Calculations on tetragonal BaSrTi<sub>2</sub>O<sub>6</sub> in P4mm with PBE (remark: doubtful) yield a directional harmonic mean hole mass ⟨1/m<sub>h</sub>*⟩⁻¹ of 1.276 m0.

With PET-MAD-S 1.6 (machine-learned potential), we obtain for monoclinic TaNbW<sub>2</sub> in P2/m (uniaxially strained by -2% along [100]) a volume of 16.7 Å³/atom.

With PET-MAD-S 1.6+D3(BJ) (machine-learned potential), we obtain for trigonal Ga<sub>5</sub>Al<sub>3</sub>Te<sub>8</sub> in P3m1 a heat of formation of -0.44 eV/atom.

Calculations on orthorhombic Hf<sub>3</sub>SiO<sub>8</sub> in Immm (under biaxial strain of -1.5% in the (100) plane) with r2SCAN yield a directional harmonic mean hole mass ⟨1/m<sub>h</sub>*⟩⁻¹ of 1.664 m0, a total energy per atom referenced to zero strain of 7.234 meV per atom and a mean in-plane stress (negative in compression) of -6.737 GPa.

With PET-MAD-S 1.6 (machine-learned potential), we obtain for orthorhombic HgZn<sub>2</sub>S<sub>2</sub>Se in Imm2 a lowest zone-center optical phonon frequency (negative if imaginary) of 25.67 cm^-1.

Calculations on hexagonal W<sub>2</sub>SSe<sub>3</sub> in P-6m2 with GFN1-xTB (tight binding) yield a volume of 18.3 Å³/atom.

With HSEsol, we obtain for a sheet of PtSe2 an ionisation energy of 6.20 eV.

With r2SCAN, we obtain for monoclinic ScAlNb<sub>2</sub>O<sub>8</sub> in Cm a volume of 12.8 Å³/atom.